DFT results

| Compound | Symmetry | Theory | G-modulus [GPa] | Young modulus [GPa] | Poisson ratio | Calculated density [g cm⁻³] | K [GPa] | Universal anisotropy factor AU |
|---|---|---|---|---|---|---|---|---|
| Cu2HgGeTeSe3 | Cm | r2SCAN+rVV10 | 23.1 | 61.8 | 0.34 | 6.58 | 63.0 | 0.96 |
| C12H8INO2 | No. 43 | r2SCAN+rVV10 | 5.1 | 13.7 | 0.35 | 2.08 | 12.9 | 24 |
| C3H12Ga2N2Se7 | P21 | r2SCAN+rVV10 | 7.9 | 20.7 | 0.31 | 3.40 | 17.7 | 0.63 |
| Y2Ni15Zn2 | No. 166 | DFT-r2SCAN | 76.6 | 199 | 0.30 | 8.33 | 168 | 0.14 |
| C6H16Cl2GeP2 | C2/c | r2SCAN+rVV10 | 6.8 | 17.6 | 0.28 | 1.73 | 13.1 | 0.49 |
| Ta2Rh3Pt4 | No. 12 | DFT-r2SCAN | 118 | 309 | 0.32 | 17.8 | 280 | 0.54 |
| BaSnO2 | P21/c | DFT-r2SCAN | 25.4 | 65.7 | 0.29 | 6.04 | 51.8 | 0.29 |
| MgCu2Al | Fm-3m | DFT-r2SCAN | 56.0 | 143 | 0.28 | 5.37 | 107 | 2.0 |